Task: estimate the r²SCAN result for NdAuAs2 (space group Cmme, No. 67) (element: Au).
Answer: average Au 4f7/2 screening shift 0.07 eV

Q: What does r²SCAN give for SmAuSb2 (space group P4/nmm, No. 129) (element: Au)?
A: The average Au 4f7/2 screening shift is 0.18 eV.